Calculations on orthorhombic ordered TaZr0.5Ti0.5N2 [Cmmm, no. 65] with DFT (PBEsol) yield a shear modulus (Hill average) of 164.1 GPa, a Young's modulus (Hill average) of 420.4 GPa, a Poisson's ratio (Hill average) of 0.281, a longitudinal speed of sound in a polycrystal of 6.992 km/s, a transverse speed of sound in a polycrystal of 3.857 km/s and an elastic Debye temperature of 584.7 K.